Task: estimate the DFT-r2SCAN result for GaY₃N₄ [No. 215].
Answer: B_0 126 GPa

Q: What does MACE-MPA-0+D3(BJ) (machine-learned potential) give for ordered Mg₀.₅Zn₀.₅SiO₃ [No. 146]?
A: The B_0 is 197 GPa.

Q: What does SevenNet-0 (machine-learned potential) give for Pb₃SnTe₄ [No. 123]?
A: The B_0 is 38 GPa.

Q: What does SevenNet-l3i5 (machine-learned potential) give for NbTeF₂ [No. 123]?
A: The B_0 is 84 GPa.